Simulation summary

Formula  System  Method  Remark  Result
bare hexagonal La2O3(0001)  Cl atom (in Cl3Hf; bonded to Hf, and to La of the surface) of the adsorbed product of the step HfCl4 → HfCl3* + Cl*, coverage 0.83 per nm²  r²SCAN ΔSCF on r²SCAN+rVV10 geometries  not checked against measurements; the product may have lower forms; a little less sure, as it converged slowly  core-level Cl 2p3/2 binding-energy shift (relative to Cl bonded to Hf in gaseous HfCl4) -2.74 eV; final-state (screening) part of the Cl 2p3/2 shift (relative to Cl bonded to Hf in gaseous HfCl4) -1.17 eV
α-cristobalite SiO2(101) with 4.9 single silanols per nm²  reaction O-SiH2(NEt2)* + H → O-SiH2(NEtCHMe)* + H2 (hydrogen abstraction by a radical; following O-H* + SiH2(NEt2)2 → O-SiH2(NEt2)* + HNEt2; the grafted Si is bonded to one O of the surface), 1.63 nm² cell  HSE06-D3(BJ)//r²SCAN+rVV10 with a ωB97M-V cluster correction  not checked against measurements; no other adsorption site was searched  adsorption energy before reaction (negative if bound) 0.15 eV
aqueous conversion of [WO(O2)2(OH)(H2O)]⁻ (distorted pentagonal bipyramidal, singlet, ligand bound by 4 O) to [WO(O2)2(OH)]⁻ (pentagonal pyramidal, singlet, ligand bound by 4 O)  balanced by liquid water; ligand, in any protonation state: peroxide  ωB97M-V/SMD//B3LYP-D4 with no outer waters  not checked against measurements  standard Gibbs energy change at 25 °C 1.4 kJ/mol
gas-phase electron-impact dissociative ionization e + CH₃I → CH₃⁺ + I + 2e  -  r²SCAN-D4//ωB97X-D3(BJ)  -  thermochemical threshold energy at 0 K 12.37 eV
In_Ti substitutional defect in amorphous Ti₄₂C₁₇N₄₁  site average  PBEsol on r²SCAN geometries  not checked against measurements; a learned potential made the glass; some hops differ from the host atom's; sites were chosen for an easy hop of the host's atom  binding energy to a neighbouring Ti vacancy (positive if they attract) 0.66 eV
N,N'-diisopropyl-N'',N''-dimethylguanidine adsorbed on hydroxylated α-Al2O3(0001), with 15.3 bridging OH per nm²  molecular adsorption, coverage 0.73 nm⁻²  rev-vdW-DF2//r²SCAN+rVV10  not checked against measurements  adsorption energy (negative if bound) -0.87 eV
interstitial O in a stack of orthorhombic Hf0.5Zr0.5O2 between TiN(111) electrodes with 5.6 more O per nm²  1.5 Å from the outermost atomic plane of the electrode at interface 2, 6.3×10¹³ cm⁻²  r2SCAN meta-GGA  one site in one model; the defect moves or rebonds away from this site; not checked against measurements  formation energy at the electrode's Fermi level (against O2 molecules) -3.83 eV
acetic acid-assisted cleavage of the Si-Si bond in the Si model cluster Si(OH)₃-SiH₃ by HF in water  3 extra explicit H2O, [preassociated etchant] = 1 M, associative mechanism  LC-ωPBE-D3(BJ)/SMD//B3LYP-D4  this method missed its lab check  Gibbs energy of the reactant complex relative to the separated reactants (25 °C) 16.0 kJ/mol; Gibbs energy of the first transition state relative to the separated reactants (Si-F forms, 25 °C) 53.9 kJ/mol; Gibbs energy of the intermediate relative to the separated reactants (adduct, 25 °C) 41.8 kJ/mol; Gibbs energy of the second transition state relative to the separated reactants (Si-Si breaks and H transfer, 25 °C) 87.4 kJ/mol; Gibbs energy of the product complex relative to the separated reactants (25 °C) -107.6 kJ/mol
CH₃C(CH₂)CH₂ on Si-terminated Mo₃Si(110)  -  RPBE//rev-vdW-DF2  the same calculation in rev-vdW-DF2 missed its lab check  formation energy (against CH4(g) and H2(g)) 4.10 eV
β-Si₃N₄  nitrogen self-interstitial (Nᵢ), charge +2, spin 1/2, about Cs symmetry, nucleus: N with 3 Si at 1.67 to 1.73 Å, 3.67 Å from the atom with the most spin  HSE06 hybrid DFT  -  isotropic ¹⁴N hyperfine coupling a 3.90 MHz; axial ¹⁴N hyperfine coupling b (A∥ = a + 2b) 1.35 MHz; quadrupole coupling eQVzz/h of ¹⁴N -2.15 MHz; field-gradient asymmetry η 0.16; net spin on the atom (in its Voronoi cell) 0.022 electrons; net s spin on the atom (in its PAW sphere) 0.002 electrons
polar orthorhombic (Pca21) HfO2 with Bi on 6.25% of the cation sites and compensating vacancies on 1.56% of the O sites  stress-free, one quasi-random Hf30Bi2O63 cell  r²SCAN+rVV10  -  mean static permittivity (at fixed strain) 22.0; static permittivity along the long axis a (at fixed strain) 19.8; static permittivity along b (at fixed strain) 23.1; static permittivity along the polar axis c (at fixed strain) 23.2
Ga and Y co-doped wurtzite AlN (16.7% and 16.7% of cation sites, respectively)  fully relaxed Al₃₂Ga₈Y₈N₄₈ supercell, one special quasi-random structure  r²SCAN+rVV10  -  effective coordination number of N 3.7; mean bond length of N 1.935 Å
amorphous InGaZnO₄  H atom (of a hydroxyl; nearest O at 0.971 and 2.33 Å; its O has Ga at 2.01 Å (which has 5 O), Zn at 2.01 Å (4 O), Zn at 2.10 Å (5 O)) at interstitial H (charge +1; as a hydroxyl; nearest metals Ga at 2.4 Å, Zn at 2.4 Å, Zn at 2.5 Å, Zn at 2.8 Å and Ga at 2.9 Å)  r2SCAN meta-GGA  such values missed their lab check, which had only other elements; a learned potential made the glass  quadrupole coupling C_Q of ²H 0.281 MHz; field-gradient asymmetry η 0.06
Ti_5 cluster on the clean Ta-terminated θ-TaN(0001) surface  lowest-energy structure found, unreacted with the surface  RPBE  the same calculation in r2SCAN+rVV10 missed its lab check; a cluster changed between flat and heaped in this method  binding energy per atom against isolated adatoms (positive if bound) 0.04 eV; energy to detach one atom as an isolated adatom 0.13 eV; energy per atom relative to the bulk metal -0.09 eV; binding energy per atom against free atoms (positive if bound) 4.90 eV; energy to split into adsorbed clusters of 3 and 2 atoms 0.10 eV
interstitial O in amorphous In-Ga oxide (In:Ga = 3:1)  at a site where it rests at charge 0 as a peroxide ion, with O bonded to Ga at 1.96 Å, In at 2.20 Å, and O bonded to Ga at 1.88 Å, In at 2.56 Å, Fermi level at the conduction band minimum, against ½O2  r2SCAN meta-GGA  a learned potential made the glass; not checked against measurements, and a related check on crystals missed; a single hole may be bound too weakly; one site in one model  formation energy (charge -1) 0.37 eV
gas-phase reaction AlH2(CF3) → AlH(CF3) + H  -  ωB97M-V//PBE0-D3(BJ)  not checked against measurements  bond dissociation enthalpy at 298 K 358.4 kJ/mol; Gibbs energy of reaction at 298 K and 1 bar 326 kJ/mol; Gibbs energy of reaction at 500 K and 1 bar 302 kJ/mol; Gibbs energy of reaction at 700 K and 1 bar 279 kJ/mol